Calculated properties

| Compound | System | Method | Remark | Result |
|---|---|---|---|---|
| α-cristobalite SiO2(101) with 4.9 F per nm² | etch step (*O)2SiF2 + Cl2(g) → (*O)SiClF2 + *OCl (Cl2 breaking the Si-O back bond; once the site has reacted with 1 HF), 1.63 nm² cell | HSE06-D3(BJ)//r2SCAN+rVV10 | r2SCAN+rVV10 missed its lab check on barriers; a higher saddle may lie on the way; a lower path may exist | activation barrier (from the adsorbed state) 2.99 eV; transition-state energy (relative to the separated reactants) 2.72 eV; reverse barrier 1.61 eV; overall barrier (largest rise from any state to a later one) 2.99 eV |
| hydroxylated α-Al2O3(1-102), with 4.1 terminal OH and 4.1 bridging OH per nm² | etch step HF(g) → F (on 1 Al) + H (on 1 O) (HF splitting its H-F bond, starting over Al and O), 1.22 nm² cell | r2SCAN+rVV10 | not checked against measurements; no saddle was found | activation barrier (from the start of the path) 0.00 eV |
| β-Si3N4(10-10) surface with 4.5 NH2 groups and 4.5 NH groups per nm² | etch step (*N)SiF3 + HF(g) → *NH + SiF4(g) (HF breaking the last Si-N back bond, with a neighbouring group of the surface as the proton's relay; once the site has reacted with 2 HF; the site also has a dative bond to *NH2), computational cell spanning 1.32 nm² in the surface plane | RPBE//r2SCAN+rVV10 | r2SCAN+rVV10 missed its lab check on barriers | activation barrier (from the adsorbed state) 1.41 eV; transition-state energy (relative to the separated reactants) 1.00 eV; reverse barrier (from the adsorbed products) 1.84 eV; overall barrier (largest rise from any state to a later one, desorption included) 1.41 eV |
| hydrogen-passivated silicon (110) surface outside the reaction site | reaction SiH3Cl(g) → SiH2Cl* + H* (dissociative adsorption) at two top atoms that face each other across a trough (bare Si and bare Si), cell cross-section 1.25 nm² parallel to the surface | HSE06-D3(BJ)//r2SCAN+rVV10 | r2SCAN+rVV10 missed its lab check on barriers | activation barrier (from the adsorbed state) 0.12 eV; transition-state energy (relative to the separated reactants) -0.24 eV; reverse barrier 2.35 eV; overall barrier (largest rise from any state to a later one) 0.12 eV |
| Ge(111), with one F on each top Ge atom | etch step (*Ge)3GeF + H2O(g) + H2O(g) → (*Ge)3Ge(OH) + HF(g) + H2O(g) (H2O replacing F, with a second H2O as the proton's relay), 1.25 nm² cell | HSE06-D3(BJ)//r2SCAN+rVV10 | r2SCAN+rVV10 missed its lab check on barriers | activation barrier (from the adsorbed state) 0.20 eV; transition-state energy (relative to the separated reactants) -0.83 eV; reverse barrier (from the adsorbed products) 0.14 eV; overall barrier (largest rise from any state to a later one, desorption included) 1.13 eV |